Computed values

Crystal & Symmetry & Case & Theory & Remark & Result \\
\hline
orthorhombic O$_2$Rb$_2$Zn & Ibam & - & r²SCAN+rVV10 & - & net spin moment 0.0 μ_B/atom \\
hexagonal Mo$_5$N$_6$ & P6$_3$22 & non-spin-polarized & r²SCAN+rVV10 & - & calculated density 8.22 g/cm3; crystal binding energy relative to isolated atoms 6.00 eV per atom; density of states at the Fermi level 0.05 per eV per atom \\
hexagonal HoIrPb & P$\bar{6}$2m & - & r²SCAN & - & calculated density 14.45 g/cm3; density of states at the Fermi level 0.52 per eV per atom \\
tetragonal HfOS & P4/nmm & - & r²SCAN+rVV10 & - & compression modulus 192 GPa \\
triclinic MgS$_{10}$Sc$_8$Si & P$\bar{1}$ & - & LDA & - & formation energy -1.9 eV per atom \\
orthorhombic BeCdTe$_2$ & Pna2$_1$ & hydrogen interstitial (H$_\text{i}$) & the study of a defect (r²SCAN, against HSE06's band edges) & - & defect formation energy E$_f$ (E$_F$ at midgap, most favorable chemical potentials) 1.73 eV \\
monoclinic N$_4$PaSr$_4$ & C2/m & - & r²SCAN+rVV10 & - & net spin moment 0.0 μ_B/atom \\
monoclinic Ag$_2$AlTe$_3$ & Cc & - & r²SCAN & - & calculated energy gap 0.0 eV \\
K2CuBi & Cmcm & - & r²SCAN & - & net spin moment 0.0 μ_B/atom \\
Zn4In6Se13 & I-43m & (110) surface & r²SCAN & perhaps lowered by a distortion & specific surface energy 0.2 J/m2 \\
triclinic GdHg$_{10}$LiS$_8$Se$_4$ & P1 & (001)-oriented surface & r²SCAN+rVV10 & perhaps lowered by a distortion & specific surface energy 0.4 J/m2 \\
orthorhombic PRhZn & Pnma & - & r²SCAN & - & net spin moment 0.0 μ_B/atom \\
cubic Mg$_3$O$_4$Ru & I$\bar{4}$3m & - & r²SCAN & - & calculated density 5.18 g/cm3; energy above the lowest-energy combination of other phases 201 meV per atom; crystal binding energy relative to isolated atoms 5.10 eV per atom \\
monoclinic MoNiO$_4$ & P2/c & (010)-oriented surface & r²SCAN+U+rVV10 & - & E$_{vac}$ − E$_{VBM}$ (semilocal DFT) 8.15 eV; depth of the conduction band minimum below the vacuum level in semilocal DFT 5.27 eV \\
NaHf4Zr2Al6C9Bi2 & P-3m1 & - & r²SCAN & - & calculated density 7.89 g/cm3; energy above the lowest-energy combination of other phases 53 meV per atom; crystal binding energy relative to isolated atoms 6.13 eV per atom; density of states at the Fermi level 0.22 per eV per atom \\
Mn3Ge2O10 & Cm & - & r²SCAN & the magnetic order is undecided & net spin moment 0.2 μ_B/atom \\